First-principles data

SnZrN2 (tin zirconium nitride) [Ima2]
functional: HSE06@PBE
computed band gap Eg: 2.1 eV